First-principles data

tetragonal TiSiO4 (titanium orthosilicate) (I41/amd), spin-restricted by GGA-PBE => shear elastic modulus 96 GPa, Young's modulus E 252 GPa
trigonal KCaAu2P2 (P-3m1) by r²SCAN => shear elastic modulus 29 GPa, Young's modulus E 74 GPa
tetragonal LaAuGa3 (I4mm) by r²SCAN => shear elastic modulus 40.2 GPa, Young's modulus E 105 GPa
orthorhombic yttrium(III) fluoride by r²SCAN => shear elastic modulus 55 GPa, Young's modulus E 145 GPa
MnV2N3 (P-62m) by r²SCAN => shear elastic modulus 224 GPa, Young's modulus E 523 GPa
tetragonal GdPdAuIn (P4/nmm) by r²SCAN => shear elastic modulus 15 GPa, Young's modulus E 44 GPa
hexagonal NiO2 (nickel(IV) oxide) (P63mc) by r²SCAN+rVV10 => shear elastic modulus 53 GPa, Young's modulus E 133 GPa
BaHg3Se4 (I222) by r²SCAN+rVV10 => shear elastic modulus 15 GPa, Young's modulus E 40 GPa
monoclinic NaOH (caustic soda) (P21/c) by r²SCAN+rVV10 => shear elastic modulus 21 GPa, Young's modulus E 54 GPa
hexagonal Ti3V3Si2B (P-62m) by r²SCAN => shear elastic modulus 106 GPa, Young's modulus E 261 GPa
monoclinic ZnCr2O2Cl4 (P21/c) by r²SCAN+rVV10 => shear elastic modulus 16 GPa, Young's modulus E 42 GPa
tetragonal W4CrGaB2 (I4/mcm), spin-restricted by r²SCAN => shear elastic modulus 157 GPa, Young's modulus E 401 GPa
gamma-Be2(BO3)F by r²SCAN => shear elastic modulus 56 GPa, Young's modulus E 147 GPa
NiBeSi (Pnma), no spin by r²SCAN => shear elastic modulus 99 GPa, Young's modulus E 252 GPa
trigonal Ta6CN2 (P-31m) by r²SCAN => shear elastic modulus 139.6 GPa, Young's modulus E 362 GPa
monoclinic Lu2CuPS2 (C2) by r²SCAN => shear elastic modulus 50.3 GPa
triclinic Ga2SO2F4(SO4)2 (P1) by r²SCAN+rVV10 => shear elastic modulus 18.6 GPa, Young's modulus E 47.8 GPa
rhombohedral GdAl3 (R-3m) by r²SCAN => shear elastic modulus 55.1 GPa, Young's modulus E 132 GPa
tetragonal GdCr2Si2C (P4/mmm) by r²SCAN => shear elastic modulus 104 GPa, Young's modulus E 254 GPa
CmTiTa3C5 (R3m) by r²SCAN => shear elastic modulus 192.5 GPa, Young's modulus E 464 GPa
rhombohedral BaNiF6 (barium hexafluoronickelate(IV)) (R-3m) by r²SCAN => shear elastic modulus 25 GPa, Young's modulus E 66 GPa
cubic LiClO4 (lithium perchlorate) (F-43m) by r²SCAN => shear elastic modulus 5 GPa, Young's modulus E 13 GPa
rhombohedral Pb6MgGe7O21 (R-3) by r²SCAN+rVV10 => shear elastic modulus 35 GPa, Young's modulus E 86 GPa
orthorhombic CaAu2 (Imma) by GGA-PBE => shear elastic modulus 14.2 GPa, Young's modulus E 40 GPa
trigonal Li5Cu2C12 (P-3m1) by GGA-PBE => shear elastic modulus 66 GPa, Young's modulus E 162 GPa
rhombohedral Mg2AlSbO6 (R3) by r²SCAN => shear elastic modulus 100.4 GPa, Young's modulus E 252 GPa
orthorhombic LiZnI3 (C2221) by r²SCAN+rVV10 => shear elastic modulus 6 GPa, Young's modulus E 17 GPa
monoclinic CaV2O6 (calcium metavanadate) (C2/m) by r²SCAN => shear elastic modulus 43 GPa, Young's modulus E 105 GPa
UPS (I4/mmm) by r²SCAN+rVV10 => shear elastic modulus 60 GPa, Young's modulus E 149 GPa
orthorhombic NiVSe (Pnma), spin-restricted by GGA-PBE => shear elastic modulus 21 GPa, Young's modulus E 59 GPa
rhombohedral ZrTi2Ni9 (R-3m) by r²SCAN => shear elastic modulus 95 GPa, Young's modulus E 247 GPa
tetragonal Ta4WGe3 (I4/mcm) by r²SCAN => shear elastic modulus 109 GPa, Young's modulus E 281 GPa